## Rb2Ag2UTe4 (space group C2/m)
r2SCAN+rVV10 results
⟨q_Bader⟩(Rb): 0.78 e
⟨q_Bader⟩(Ag): 0.09 e
⟨q_Bader⟩(U): 1.79 e
⟨q_Bader⟩(Te): -0.88 e

## PuSb (space group P4/mmm)
r2SCAN+rVV10 results
⟨q_Bader⟩(Pu): 1.05 e
⟨q_Bader⟩(Sb): -1.05 e

## C6H3Br3N2 (space group Pca21)
r2SCAN+rVV10 results
⟨q_Bader⟩(H): 0.12 e

## Fe3CoPd12 (space group P4/mmm)
DFT (r2SCAN) results
⟨q_Bader⟩(Fe): 0.85 e
⟨q_Bader⟩(Co): 0.55 e
⟨q_Bader⟩(Pd): -0.26 e

## PuNCl (space group R-3m)
r2SCAN+rVV10 results
⟨q_Bader⟩(Pu): 2.12 e
⟨q_Bader⟩(N): -1.46 e
⟨q_Bader⟩(Cl): -0.67 e

## Tb3CoGaS7 (space group P63)
DFT (r2SCAN) results
⟨q_Bader⟩(Tb): 1.98 e
⟨q_Bader⟩(Co): 0.94 e
⟨q_Bader⟩(Ga): 1.32 e
⟨q_Bader⟩(S): -1.17 e

## MnRuAl12 (space group Amm2)
DFT (r2SCAN) results
⟨q_Bader⟩(Mn): -4.42 e

## Cs2AuO2 (space group I4/mmm)
r2SCAN+rVV10 results
⟨q_Bader⟩(Cs): 0.83 e
⟨q_Bader⟩(Au): 0.38 e
⟨q_Bader⟩(O): -1.02 e

## SrCa2Al2 (space group C2/m)
DFT (r2SCAN) results
⟨q_Bader⟩(Sr): 1.30 e
⟨q_Bader⟩(Ca): 1.00 e
⟨q_Bader⟩(Al): -1.65 e

## LaFe2Al9 (space group I41/amd)
DFT (r2SCAN) results
⟨q_Bader⟩(Fe): -3.59 e
⟨q_Bader⟩(Al): 0.65 e

## La2CoZn16 (space group R3m)
DFT (r2SCAN) results
⟨q_Bader⟩(La): 1.40 e
⟨q_Bader⟩(Co): -0.12 e
⟨q_Bader⟩(Zn): -0.17 e

## C15H10N4 (space group P-1)
r2SCAN+rVV10 results
⟨q_Bader⟩(H): 0.05 e

## Zr5TiNi6 (space group C2/m)
DFT (r2SCAN) results
⟨q_Bader⟩(Zr): 1.45 e
⟨q_Bader⟩(Ti): 1.33 e
⟨q_Bader⟩(Ni): -1.43 e

## Fr2CoCl6 (space group Fm-3m)
r2SCAN+U+rVV10 results
⟨q_Bader⟩(Fr): 0.89 e
⟨q_Bader⟩(Co): 1.31 e
⟨q_Bader⟩(Cl): -0.51 e